Simulation summary

sodium silver fluoride (Na2Ag2F9) [C2] | r2SCAN | highest magnetic moment on any atom 0.37 μB | magnetisation μ_0M 0.00 T | energy advantage of parallel spin alignment over the best alternative arrangement -3 meV per magnetic atom
Rb2KHoF6 [Fm-3m] | r2SCAN (remark: 4f moments left out) | total magnetic moment per atom 0.00 Bohr magnetons per atom
NaLi2Ba3F9 [P63/mmc], compare: mixture | PBE | E_g (PBE) 6.82 eV
Li2Cu2Co5O10 [P-3m1], compare: mixture | RPBE | GGA-RPBE atomic volume 10.05 A^3/atom | formation energy computed using the RPBE functional -0.992 eV atom⁻¹ | highest RPBE on-site magnetic moment 0.35 μB
Rb2Ba2Bi3 intermetallic [I213] | r2SCAN | total magnetic moment per atom 0.00 Bohr magnetons per atom
tungsten ruthenium tin boride (W3Ru4SnB2) [P4/mbm] | PBE | V/N 13.6 A^3/atom
Na2MnScO3F [R3m] | r2SCAN+U | E(trial's own order) − E(lowest order found, collinear or not) 15.1 meV per magnetic atom | non-collinear energy gain ΔE at fixed cell and atomic positions 19.6 meV per magnetic atom | angle between the closest noncollinear magnetic moments 120 deg | noncollinear stabilization energy relative to the most stable collinear configuration 15.1 meV per magnetic atom | stabilisation energy of non-coplanar magnetic order with respect to the lowest-energy planar or collinear order 0.0 meV per magnetic atom | energy of the FM state above the lowest magnetic order (collinear or noncollinear) 167 meV per magnetic atom
barium lutetium magnesium oxide (BaLu2MgO5) [Cmcm], no spin | HSE06 | calculated band-gap energy 5.03 eV
Fe4Se5 [P4/n] | r2SCAN | highest magnetic moment on any atom 3.20 μB | magnetisation μ_0M 0.00 T | energy advantage of parallel spin alignment over the best alternative arrangement -421 meV per magnetic atom
cobalt manganese fluoride (Co2Mn3F10) [C2/m] | r2SCAN+U | calculated band-gap energy 3.24 eV
NaAcTeF2 [R-3m] | HSE06 | calculated min. direct gap 3.57 eV | calculated density 6.15 g/cm^3
Sb2S3 [Cm] | HSE06+D3 | calculated band-gap energy 0.72 eV; vs measured: Sb2S3 (Pnma): band gap 1.78 eV (298 K, direct)
Cu4NiSi2S7 [P1] | r2SCAN | formation energy -0.55 eV atom⁻¹
barium silver scandium sulfide (BaAg2Sc2S5) [P4/mmm] | r2SCAN | calculated density 4.06 g/cm^3 | energy above the convex hull of competing phases 172 meV/atom | cohesive energy per atom 4.53 eV atom⁻¹
MnNi3CuGa [C2] | r2SCAN | calculated density 8.70 g/cm^3 | cohesive energy per atom 4.17 eV atom⁻¹ | N(E_F) 0.409 per eV per atom
cesium potassium thallium fluoride (Cs2KTlF6) [Fm-3m] | HSE06 | V/N 21.3 A^3/atom